Relaxed structures from a DFT study of the reaction P2(g) → P2* (adsorption of a growth species) on clean GaSb(110)

They can include metastable forms and reference structures, such as a clean host or a free molecule. Learned potentials proposed many of the starting structures, and made any amorphous part.

A slab (Ga30H12P2Sb30), relaxed in r2SCAN+rVV10 with the first 24 atoms held:
74
Lattice="12.9505 0 0 0 12.2098 0 0 0 25" pbc="T T F"
H 2.158 3.586 6
H 6.475 3.586 6
H 10.792 3.586 6
H 2.158 9.691 6
H 6.475 9.691 6
H 10.792 9.691 6
H 0 0.906 6.123
H 4.317 0.906 6.123
H 8.634 0.906 6.123
H 0 7.011 6.123
H 4.317 7.011 6.123
H 8.634 7.011 6.123
Ga 0 0 7.404
Ga 4.317 0 7.404
Ga 8.634 0 7.404
Sb 2.158 4.579 7.404
Sb 6.475 4.579 7.404
Sb 10.792 4.579 7.404
Ga 0 6.105 7.404
Ga 4.317 6.105 7.404
Ga 8.634 6.105 7.404
Sb 2.158 10.684 7.404
Sb 6.475 10.684 7.404
Sb 10.792 10.684 7.404
Ga 2.158 2.974 9.519
Ga 6.472 2.969 9.518
Ga 10.795 2.969 9.518
Ga 2.158 9.08 9.522
Ga 6.474 9.077 9.517
Ga 10.792 9.077 9.517
Sb 0.003 1.446 9.576
Sb 4.313 1.446 9.576
Sb 8.633 1.446 9.576
Sb 0.001 7.552 9.578
Sb 4.315 7.551 9.578
Sb 8.633 7.554 9.564
Sb 2.158 4.474 11.713
Sb 6.473 4.476 11.704
Sb 10.794 4.476 11.704
Ga 0.001 6.009 11.708
Ga 4.316 6.009 11.708
Ga 8.633 6 11.67
Sb 2.158 10.582 11.717
Sb 6.473 10.589 11.703
Sb 10.793 10.588 11.704
Ga 0 12.119 11.709
Ga 4.316 12.12 11.709
Ga 8.633 12.123 11.713
Sb 8.633 7.541 13.786
Sb 4.33 1.467 13.858
Sb 8.634 1.478 13.855
Sb 12.937 1.467 13.858
Ga 2.158 2.99 13.934
Ga 6.481 3.033 13.949
Ga 10.786 3.033 13.949
Sb 4.323 7.554 13.862
Sb 12.943 7.555 13.862
Ga 2.158 9.091 13.935
Ga 6.494 9.087 13.905
Ga 10.772 9.086 13.905
Ga 0.012 11.661 15.525
Ga 4.304 11.661 15.525
Ga 8.633 11.67 15.52
Ga 4.32 5.56 15.561
Ga 12.947 5.56 15.56
Ga 8.632 5.859 15.792
Sb 2.158 4.257 16.287
Sb 6.505 4.297 16.297
Sb 10.761 4.3 16.296
Sb 2.158 10.364 16.29
Sb 6.479 10.366 16.259
Sb 10.787 10.365 16.259
P 7.658 7.31 17.721
P 9.614 7.309 17.722

A slab (Ga30H12P2Sb30), relaxed in r2SCAN+rVV10 with the first 24 atoms held:
74
Lattice="12.9505 0 0 0 12.2098 0 0 0 25" pbc="T T F"
H 2.158 3.586 6
H 6.475 3.586 6
H 10.792 3.586 6
H 2.158 9.691 6
H 6.475 9.691 6
H 10.792 9.691 6
H 0 0.906 6.123
H 4.317 0.906 6.123
H 8.634 0.906 6.123
H 0 7.011 6.123
H 4.317 7.011 6.123
H 8.634 7.011 6.123
Ga 0 0 7.404
Ga 4.317 0 7.404
Ga 8.634 0 7.404
Sb 2.158 4.579 7.404
Sb 6.475 4.579 7.404
Sb 10.792 4.579 7.404
Ga 0 6.105 7.404
Ga 4.317 6.105 7.404
Ga 8.634 6.105 7.404
Sb 2.158 10.684 7.404
Sb 6.475 10.684 7.404
Sb 10.792 10.684 7.404
Ga 2.154 2.978 9.521
Ga 6.473 2.973 9.52
Ga 10.802 2.974 9.523
Ga 2.157 9.079 9.523
Ga 6.475 9.064 9.495
Ga 10.791 9.072 9.516
Sb 0.004 1.444 9.578
Sb 4.31 1.453 9.571
Sb 8.637 1.455 9.571
Sb 0.002 7.548 9.58
Sb 4.313 7.544 9.587
Sb 8.635 7.543 9.573
Sb 6.467 10.608 11.649
Sb 2.157 4.465 11.722
Sb 6.479 4.467 11.712
Sb 10.808 4.47 11.717
Ga 0.007 6.015 11.716
Ga 4.315 5.997 11.722
Ga 8.648 5.987 11.686
Sb 2.145 10.583 11.721
Sb 10.795 10.588 11.702
Ga 4.298 12.119 11.695
Ga 8.643 12.125 11.699
Ga 12.941 12.135 11.725
Ga 6.501 9.01 13.749
Sb 4.331 1.464 13.845
Sb 8.652 1.504 13.831
Sb 8.653 7.52 13.807
Sb 12.919 1.481 13.88
Sb 4.316 7.528 13.888
Sb 12.944 7.556 13.873
Ga 2.165 9.083 13.931
Ga 10.777 9.092 13.905
Ga 2.15 2.992 13.956
Ga 6.479 3.041 13.974
Ga 10.784 3.097 14.016
Ga 0.027 11.669 15.536
Ga 4.225 11.685 15.532
Ga 8.849 11.729 15.499
Ga 4.309 5.521 15.596
Ga 12.883 5.565 15.587
Ga 8.552 5.964 15.905
Sb 6.558 10.482 15.97
Sb 2.111 4.267 16.297
Sb 6.484 4.261 16.314
Sb 10.675 4.382 16.349
Sb 2.153 10.329 16.318
Sb 10.858 10.311 16.307
P 7.719 7.1 17.836
P 6.596 8.745 17.982

A slab (Ga30H12P2Sb30), relaxed in r2SCAN+rVV10 with the first 24 atoms held:
74
Lattice="12.9505 0 0 0 12.2098 0 0 0 25" pbc="T T F"
H 2.158 3.586 6
H 6.475 3.586 6
H 10.792 3.586 6
H 2.158 9.691 6
H 6.475 9.691 6
H 10.792 9.691 6
H 0 0.906 6.123
H 4.317 0.906 6.123
H 8.634 0.906 6.123
H 0 7.011 6.123
H 4.317 7.011 6.123
H 8.634 7.011 6.123
Ga 0 0 7.404
Ga 4.317 0 7.404
Ga 8.634 0 7.404
Sb 2.158 4.579 7.404
Sb 6.475 4.579 7.404
Sb 10.792 4.579 7.404
Ga 0 6.105 7.404
Ga 4.317 6.105 7.404
Ga 8.634 6.105 7.404
Sb 2.158 10.684 7.404
Sb 6.475 10.684 7.404
Sb 10.792 10.684 7.404
Ga 2.15 2.944 9.47
Ga 6.483 2.955 9.511
Ga 10.783 2.973 9.534
Ga 2.149 9.071 9.516
Ga 6.498 9.088 9.52
Ga 10.787 9.1 9.531
Sb 4.315 1.436 9.559
Sb 8.64 1.421 9.592
Sb 12.942 1.42 9.63
Sb 4.336 7.583 9.552
Sb 8.64 7.555 9.577
Sb 12.928 7.572 9.563
Sb 2.153 4.61 11.52
Ga 4.34 12.056 11.639
Sb 6.479 4.47 11.692
Sb 10.748 4.506 11.717
Ga 4.368 6.046 11.669
Ga 12.896 6.042 11.689
Ga 8.588 6.062 11.742
Sb 2.183 10.519 11.737
Sb 6.495 10.552 11.734
Ga 8.649 12.093 11.736
Sb 10.801 10.532 11.774
Ga 0.023 12.038 11.774
Ga 2.214 3.02 13.546
Sb 4.288 1.44 13.691
Sb 8.639 1.447 13.867
Sb 0.055 1.524 13.878
Ga 6.457 2.953 13.885
Ga 10.796 2.996 13.91
Sb 0.017 7.48 13.912
Sb 4.347 7.557 13.852
Sb 8.541 7.624 13.907
Ga 10.774 9.043 14.019
Ga 2.161 9.061 13.989
Ga 6.397 9.28 14.109
Ga 4.615 5.551 15.503
Ga 8.695 5.569 15.512
Ga 12.902 5.416 15.567
Ga 8.498 11.705 15.635
Ga 3.855 0.05 15.872
Sb 2.351 4.216 15.927
Ga 0.01 11.546 16.054
Sb 6.614 4.147 16.301
Sb 10.761 4.164 16.336
Sb 2.216 10.206 16.331
Sb 10.652 10.327 16.323
Sb 6.172 10.731 16.373
P 0.382 1.589 16.532
P 2.425 1.88 17.071

A slab (Ga30H12P2Sb30), relaxed in r2SCAN+rVV10 with the first 24 atoms held:
74
Lattice="12.9505 0 0 0 12.2098 0 0 0 25" pbc="T T F"
H 2.158 3.586 6
H 6.475 3.586 6
H 10.792 3.586 6
H 2.158 9.691 6
H 6.475 9.691 6
H 10.792 9.691 6
H 0 0.906 6.123
H 4.317 0.906 6.123
H 8.634 0.906 6.123
H 0 7.011 6.123
H 4.317 7.011 6.123
H 8.634 7.011 6.123
Ga 0 0 7.404
Ga 4.317 0 7.404
Ga 8.634 0 7.404
Sb 2.158 4.579 7.404
Sb 6.475 4.579 7.404
Sb 10.792 4.579 7.404
Ga 0 6.105 7.404
Ga 4.317 6.105 7.404
Ga 8.634 6.105 7.404
Sb 2.158 10.684 7.404
Sb 6.475 10.684 7.404
Sb 10.792 10.684 7.404
Ga 2.159 2.974 9.519
Ga 6.475 2.975 9.521
Ga 10.793 2.974 9.519
Ga 2.159 9.07 9.513
Ga 6.479 9.076 9.517
Ga 10.788 9.076 9.517
Sb 0.001 1.446 9.572
Sb 4.317 1.446 9.573
Sb 8.634 1.448 9.575
Sb 8.634 7.547 9.587
Sb 4.32 7.553 9.573
Sb 12.948 7.554 9.573
Sb 2.159 4.496 11.697
Sb 6.467 4.475 11.714
Sb 10.801 4.475 11.711
Ga 4.32 6.023 11.707
Ga 8.634 5.988 11.71
Ga 12.948 6.023 11.708
Sb 2.16 10.569 11.703
Sb 6.48 10.576 11.709
Sb 10.787 10.58 11.706
Ga 0.004 12.1 11.689
Ga 4.315 12.102 11.692
Ga 8.632 12.121 11.705
Sb 0.01 1.47 13.809
Sb 4.308 1.472 13.812
Sb 8.631 1.489 13.835
Ga 2.159 3.015 13.909
Ga 6.458 3.016 13.949
Ga 10.808 3.009 13.94
Sb 8.635 7.512 13.891
Sb 4.321 7.567 13.864
Sb 12.947 7.568 13.865
Ga 2.159 9.102 13.934
Ga 6.492 9.096 13.932
Ga 10.776 9.099 13.925
Ga 0.003 5.552 15.534
Ga 4.312 5.554 15.538
Ga 0.058 11.706 15.507
Ga 4.268 11.704 15.505
Ga 8.624 11.707 15.511
Ga 8.632 5.676 15.879
Sb 6.435 4.239 16.294
Sb 10.833 4.231 16.284
Sb 2.158 4.255 16.271
Sb 2.161 10.369 16.296
Sb 6.452 10.435 16.261
Sb 10.808 10.447 16.251
P 8.688 8.237 16.866
P 8.74 6.753 18.147

A slab (Ga30H12P2Sb30), relaxed in r2SCAN+rVV10 with the first 24 atoms held:
74
Lattice="12.9505 0 0 0 12.2098 0 0 0 25" pbc="T T F"
H 2.158 3.586 6
H 6.475 3.586 6
H 10.792 3.586 6
H 2.158 9.691 6
H 6.475 9.691 6
H 10.792 9.691 6
H 0 0.906 6.123
H 4.317 0.906 6.123
H 8.634 0.906 6.123
H 0 7.011 6.123
H 4.317 7.011 6.123
H 8.634 7.011 6.123
Ga 0 0 7.404
Ga 4.317 0 7.404
Ga 8.634 0 7.404
Sb 2.158 4.579 7.404
Sb 6.475 4.579 7.404
Sb 10.792 4.579 7.404
Ga 0 6.105 7.404
Ga 4.317 6.105 7.404
Ga 8.634 6.105 7.404
Sb 2.158 10.684 7.404
Sb 6.475 10.684 7.404
Sb 10.792 10.684 7.404
Ga 2.16 2.956 9.506
Ga 6.485 2.972 9.52
Ga 10.778 2.972 9.524
Ga 2.149 9.069 9.493
Ga 6.493 9.084 9.526
Ga 10.791 9.088 9.533
Sb 8.634 1.439 9.582
Sb 4.328 1.454 9.57
Sb 12.938 1.455 9.579
Sb 8.638 7.535 9.594
Sb 12.943 7.544 9.568
Sb 4.325 7.561 9.565
Ga 12.921 5.942 11.645
Ga 4.332 5.969 11.646
Sb 2.147 10.655 11.617
Sb 6.469 4.423 11.739
Sb 10.776 4.424 11.748
Sb 2.166 4.459 11.685
Ga 8.627 5.973 11.722
Sb 6.501 10.619 11.707
Sb 10.797 10.605 11.731
Ga 4.334 12.133 11.703
Ga 8.66 12.173 11.765
Ga 12.934 12.187 11.759
Sb 12.947 7.492 13.731
Sb 4.297 7.554 13.733
Ga 2.111 9.032 13.664
Sb 4.292 1.387 13.916
Sb 8.68 1.524 13.943
Sb 8.608 7.537 13.854
Ga 10.803 9.044 13.896
Ga 6.46 9.082 13.874
Sb 0.052 1.531 13.956
Ga 6.454 2.984 14.02
Ga 2.258 3.114 13.993
Ga 10.846 3.143 14.131
Ga 4.354 11.504 15.548
Ga 12.804 11.628 15.517
Ga 8.599 11.65 15.526
Ga 8.571 5.596 15.629
Ga 4.376 5.943 15.776
Ga 0.12 6.151 15.982
Sb 2.028 10.188 16.053
Sb 6.37 4.307 16.336
Sb 6.502 10.246 16.299
Sb 10.72 10.283 16.283
Sb 1.953 4.217 16.415
Sb 10.856 4.583 16.415
P 1.322 7.828 17.4
P 2.927 6.416 17.539

A slab (Ga30H12P2Sb30), relaxed in r2SCAN+rVV10 with the first 24 atoms held:
74
Lattice="12.9505 0 0 0 12.2098 0 0 0 25" pbc="T T F"
H 2.158 3.586 6
H 6.475 3.586 6
H 10.792 3.586 6
H 2.158 9.691 6
H 6.475 9.691 6
H 10.792 9.691 6
H 0 0.906 6.123
H 4.317 0.906 6.123
H 8.634 0.906 6.123
H 0 7.011 6.123
H 4.317 7.011 6.123
H 8.634 7.011 6.123
Ga 0 0 7.404
Ga 4.317 0 7.404
Ga 8.634 0 7.404
Sb 2.158 4.579 7.404
Sb 6.475 4.579 7.404
Sb 10.792 4.579 7.404
Ga 0 6.105 7.404
Ga 4.317 6.105 7.404
Ga 8.634 6.105 7.404
Sb 2.158 10.684 7.404
Sb 6.475 10.684 7.404
Sb 10.792 10.684 7.404
Ga 2.165 2.977 9.516
Ga 6.477 2.981 9.527
Ga 10.786 2.979 9.517
Ga 2.15 9.063 9.509
Ga 6.485 9.074 9.52
Ga 10.788 9.066 9.513
Sb 4.32 1.449 9.574
Sb 8.632 1.449 9.575
Sb 0.001 1.47 9.559
Sb 4.322 7.549 9.574
Sb 8.63 7.532 9.595
Sb 12.947 7.541 9.576
Sb 2.158 4.474 11.713
Sb 6.48 4.459 11.744
Sb 10.789 4.478 11.708
Ga 4.32 5.998 11.699
Ga 12.947 6.009 11.713
Sb 2.125 10.586 11.68
Sb 6.477 10.584 11.708
Sb 10.819 10.606 11.676
Ga 4.296 12.08 11.672
Ga 8.645 12.107 11.695
Ga 0 12.159 11.688
Ga 8.64 6.018 11.757
Sb 4.241 1.365 13.846
Sb 4.31 7.638 13.786
Sb 8.681 1.422 13.859
Sb 12.922 1.472 13.861
Ga 6.432 2.782 13.85
Ga 2.143 2.996 13.938
Sb 8.702 7.611 13.859
Sb 12.947 7.56 13.859
Ga 2.129 9.133 13.908
Ga 6.529 9.113 13.935
Ga 10.824 9.16 13.899
Ga 10.787 3.063 13.962
Ga 4.15 5.668 15.456
Ga -0.001 11.672 15.539
Ga 12.915 5.564 15.563
Ga 4.308 11.599 15.556
Ga 8.65 11.637 15.55
Sb 6.52 4.575 15.795
Ga 8.747 6.017 15.938
Sb 2.137 4.268 16.304
Sb 10.756 4.301 16.307
Sb 2.132 10.337 16.295
Sb 6.489 10.346 16.308
Sb 10.813 10.353 16.295
P 8.11 6.42 18.21
P 6.776 4.906 18.357

A slab (Ga30H12P2Sb30), relaxed in r2SCAN+rVV10 with the first 24 atoms held:
74
Lattice="12.9505 0 0 0 12.2098 0 0 0 25" pbc="T T F"
H 2.158 3.586 6
H 6.475 3.586 6
H 10.792 3.586 6
H 2.158 9.691 6
H 6.475 9.691 6
H 10.792 9.691 6
H 0 0.906 6.123
H 4.317 0.906 6.123
H 8.634 0.906 6.123
H 0 7.011 6.123
H 4.317 7.011 6.123
H 8.634 7.011 6.123
Ga 0 0 7.404
Ga 4.317 0 7.404
Ga 8.634 0 7.404
Sb 2.158 4.579 7.404
Sb 6.475 4.579 7.404
Sb 10.792 4.579 7.404
Ga 0 6.105 7.404
Ga 4.317 6.105 7.404
Ga 8.634 6.105 7.404
Sb 2.158 10.684 7.404
Sb 6.475 10.684 7.404
Sb 10.792 10.684 7.404
Ga 2.152 2.977 9.517
Ga 6.482 2.979 9.517
Ga 10.79 2.983 9.527
Ga 2.167 9.063 9.509
Ga 6.479 9.066 9.513
Ga 10.783 9.074 9.52
Sb 8.636 1.45 9.575
Sb 4.316 1.47 9.559
Sb 12.948 1.45 9.574
Sb 4.321 7.54 9.576
Sb 8.637 7.533 9.595
Sb 12.945 7.549 9.575
Sb 2.159 4.474 11.714
Sb 6.478 4.478 11.709
Sb 10.786 4.459 11.744
Ga 4.32 6.009 11.713
Ga 12.947 5.999 11.701
Sb 2.192 10.585 11.679
Sb 6.449 10.605 11.676
Sb 10.79 10.585 11.708
Ga 0.022 12.08 11.671
Ga 8.621 12.107 11.694
Ga 4.317 12.159 11.688
Ga 8.627 6.017 11.757
Sb 0.078 1.365 13.845
Ga 10.837 2.781 13.85
Sb 0.007 7.638 13.788
Sb 8.586 1.421 13.858
Sb 4.346 1.471 13.861
Ga 2.175 2.996 13.938
Sb 4.32 7.56 13.859
Sb 8.566 7.611 13.857
Ga 2.188 9.133 13.908
Ga 10.739 9.114 13.935
Ga 6.444 9.16 13.9
Ga 6.481 3.063 13.963
Ga 0.163 5.666 15.458
Ga 8.618 11.636 15.55
Ga 4.318 11.672 15.538
Ga 4.352 5.565 15.566
Ga 0.009 11.598 15.556
Sb 10.744 4.575 15.792
Ga 8.517 6.02 15.941
Sb 2.178 4.268 16.304
Sb 6.512 4.301 16.308
Sb 2.185 10.337 16.295
Sb 10.779 10.346 16.309
Sb 6.454 10.354 16.295
P 9.158 6.447 18.205
P 10.5 4.94 18.353

A slab (Ga30H12P2Sb30), relaxed in r2SCAN+rVV10 with the first 24 atoms held:
74
Lattice="12.9505 0 0 0 12.2098 0 0 0 25" pbc="T T F"
H 2.158 3.586 6
H 6.475 3.586 6
H 10.792 3.586 6
H 2.158 9.691 6
H 6.475 9.691 6
H 10.792 9.691 6
H 0 0.906 6.123
H 4.317 0.906 6.123
H 8.634 0.906 6.123
H 0 7.011 6.123
H 4.317 7.011 6.123
H 8.634 7.011 6.123
Ga 0 0 7.404
Ga 4.317 0 7.404
Ga 8.634 0 7.404
Sb 2.158 4.579 7.404
Sb 6.475 4.579 7.404
Sb 10.792 4.579 7.404
Ga 0 6.105 7.404
Ga 4.317 6.105 7.404
Ga 8.634 6.105 7.404
Sb 2.158 10.684 7.404
Sb 6.475 10.684 7.404
Sb 10.792 10.684 7.404
Ga 2.156 2.974 9.523
Ga 6.477 2.974 9.532
Ga 10.798 2.984 9.529
Ga 2.139 9.07 9.508
Ga 6.482 9.073 9.513
Ga 10.791 9.076 9.522
Sb 12.946 1.448 9.58
Sb 4.318 1.451 9.567
Sb 8.645 1.454 9.57
Sb 8.632 7.54 9.585
Sb 12.941 7.541 9.578
Sb 4.312 7.566 9.557
Sb 2.163 4.486 11.71
Sb 6.452 4.503 11.72
Sb 10.801 4.478 11.734
Ga 0.005 6.016 11.72
Ga 4.3 6.047 11.687
Ga 8.644 5.998 11.719
Sb 2.137 10.585 11.685
Sb 6.504 10.589 11.691
Sb 10.815 10.553 11.734
Ga 4.311 12.072 11.651
Ga 8.672 12.104 11.68
Ga 12.944 12.143 11.73
Sb 4.212 1.375 13.8
Sb 8.606 1.491 13.796
Sb 4.324 7.619 13.799
Sb 12.928 1.502 13.887
Ga 6.312 2.928 13.87
Sb 0.04 7.541 13.885
Sb 8.614 7.516 13.874
Ga 2.151 9.133 13.914
Ga 6.49 9.123 13.912
Ga 2.152 3.033 13.95
Ga 10.769 3.063 14.006
Ga 10.79 9.053 13.966
Ga 4.288 11.638 15.539
Ga 8.614 11.696 15.485
Ga 12.94 11.675 15.53
Ga 0.277 5.546 15.592
Ga 4.599 5.708 15.58
Ga 8.786 5.77 15.872
Sb 2.484 4.244 16.318
Sb 2.13 10.358 16.292
Sb 6.477 10.387 16.273
Sb 10.763 10.402 16.272
Sb 7.2 3.45 16.379
Sb 10.983 4.324 16.373
P 6.536 5.892 16.984
P 6.07 4.352 18.378
